crystal & symmetry & case & method & result \\
\hline
B₃PAsSb & P3m1 & at 4 GPa & N12 & computed smallest direct gap 1.648 eV \\
MgGe3S2Se2 & R-3m & - & HSE06 & computed smallest direct gap 0.795 eV; hole mass (harmonic mean over directions) 0.183 m_e \\
aluminium niobate (AlNbO₄) & P2₁/c & - & HSE06 & computed smallest direct gap 3.243 eV \\
ordered RbTa₀.₅Nb₀.₅O₃ & Imm2 & on the lattice of K2TaNbO6 & LDA & computed smallest direct gap 1.963 eV \\